Simulation summary

| formula | system | theory | remark | enthalpy change of the reaction at 298 K [kJ mol⁻¹] | ΔGr at 1 bar and 100 °C [kJ mol⁻¹] | ΔGr at 1 bar and 200 °C [kJ mol⁻¹] | ΔGr at 1 bar and 300 °C [kJ mol⁻¹] | ΔGr at 1 bar and 400 °C [kJ mol⁻¹] |
|---|---|---|---|---|---|---|---|---|
| gas-phase reaction CH3CH2OH + cyclo[OSiH2OSiH2OSiH2OSiH2] → CH3CH2OSiH2OSiH2OSiH2OSiH2OH | second reactant: a molecular model of a siloxane ring of four Si; surface modeled: silica | ωB97M-V//ωB97X-D3(BJ) | not checked against measurements | -18.9 | 39.7 | 56.2 | 72.7 | 89.0 |